Computed values

Task: estimate the SevenNet-l3i5 (machine-learned potential) result for BiFO₂Pb (space group P2₁/m).
Answer: min. optical phonon freq. at Γ (imag. as negative) 55.16 cm^-1

Task: estimate the r2SCAN+rVV10 result for magnesium nickel iridium oxide (MgNi₂IrO₆) (space group R3) (remark: doubtful).
Answer: largest atomic spin magnetic moment 1.373 μ_B